[harmonic transition-state theory on RPBE//rev-vdW-DF2] reaction AlH(acac)* → Al(acac)* + H* on Mo(110), acac: acetylacetonate (remark: no saddle, as the path falls straight to the products): log10 of the forward rate constant in s⁻¹ (200 °C) = 11.0, log10 of the forward rate constant in s⁻¹ (300 °C) = 11.3, log10 of the forward rate constant in s⁻¹ (400 °C) = 11.5, log10 of the backward rate constant in s⁻¹ (300 °C, per site at unit coverages) = 9.5
[harmonic transition-state theory on r2SCAN+rVV10//rev-vdW-DF2] reaction Ir(Cp)* + O* → Ir* + cyclo[CH(O)CHCHCHCH]* on Ir(211) (remark: the same calculation in rev-vdW-DF2 missed its lab check on barriers; the saddle is only one stage's, and another may be higher; a much lower path may exist; DFT didn't follow the whole path): log10 of the forward rate constant in s⁻¹ (200 °C, per site at unit coverages) = -13.2, log10 of the forward rate constant in s⁻¹ (300 °C, per site at unit coverages) = -8.7, log10 of the forward rate constant in s⁻¹ (400 °C, per site at unit coverages) = -5.5, log10 of the backward rate constant in s⁻¹ (300 °C, per site at unit coverages) = 0.2
[harmonic transition-state theory on rev-vdW-DF2] B2(ads) → 2 B(ads) on mixed-terminated (Al/Ir) IrAl(110) (remark: this method missed its lab check on barriers): log10 of the forward rate constant in s⁻¹ (200 °C) = 1.5, log10 of the forward rate constant in s⁻¹ (300 °C) = 3.6, log10 of the forward rate constant in s⁻¹ (400 °C) = 5.1, log10 of the backward rate constant in s⁻¹ (300 °C, per site at unit coverages) = -4.3
[harmonic transition-state theory on optB88-vdW//rev-vdW-DF2] reaction Ru(CH3)(Cp)* → Ru(Cp)* + CH3* on Ru(0001) (remark: the same calculation in rev-vdW-DF2 missed its lab check on barriers; no saddle, as the path falls straight to the products): log10 of the forward rate constant in s⁻¹ (200 °C) = 8.1, log10 of the forward rate constant in s⁻¹ (300 °C) = 8.8, log10 of the forward rate constant in s⁻¹ (400 °C) = 9.3, log10 of the backward rate constant in s⁻¹ (300 °C, per site at unit coverages) = 4.3
[harmonic transition-state theory on r2SCAN+rVV10//rev-vdW-DF2] reaction Mo(N(CH3)2)2* → Mo(CH3NCH2)(N(CH3)2)* + H* on Si-terminated tetragonal MoSi2(112) (remark: the same calculation in rev-vdW-DF2 missed its lab check on barriers; the barrier may be too low, as DFT didn't follow the whole path): log10 of the forward rate constant in s⁻¹ (200 °C) = 6.4, log10 of the forward rate constant in s⁻¹ (300 °C) = 7.5, log10 of the forward rate constant in s⁻¹ (400 °C) = 8.2, log10 of the backward rate constant in s⁻¹ (300 °C, per site at unit coverages) = 7.6
[harmonic transition-state theory on r2SCAN+rVV10//rev-vdW-DF2] NH2_ads → NH_ads + H_ads on silicon-terminated CoSi2(111) (remark: the same calculation in rev-vdW-DF2 missed its lab check on barriers): log10 of the forward rate constant in s⁻¹ (200 °C) = -2.1, log10 of the forward rate constant in s⁻¹ (300 °C) = 0.6, log10 of the forward rate constant in s⁻¹ (400 °C) = 2.5, log10 of the backward rate constant in s⁻¹ (300 °C, per site at unit coverages) = 8.1
[harmonic transition-state theory on r2SCAN+rVV10//rev-vdW-DF2] reaction Al(hfac)Cl* → AlCl* + hfac* on Al-terminated θ-CuAl2(001), hfac: hexafluoroacetylacetonate (remark: the same calculation in rev-vdW-DF2 missed its lab check on barriers; DFT didn't follow the whole path): log10 of the forward rate constant in s⁻¹ (200 °C) = 3.6, log10 of the forward rate constant in s⁻¹ (300 °C) = 5.2, log10 of the forward rate constant in s⁻¹ (400 °C) = 6.4
[harmonic transition-state theory on r2SCAN+rVV10//rev-vdW-DF2] reaction PF3(a) → PF2(a) + F(a) on IrSi(011), Si termination, b < a < c axis convention (remark: the same calculation in rev-vdW-DF2 missed its lab check on barriers): log10 of the forward rate constant in s⁻¹ (200 °C) = 7.7, log10 of the forward rate constant in s⁻¹ (300 °C) = 8.4, log10 of the forward rate constant in s⁻¹ (400 °C) = 9.0, log10 of the backward rate constant in s⁻¹ (300 °C, per site at unit coverages) = -2.4, log10 of the reaction probability per collision from the gas (300 °C) = 0.0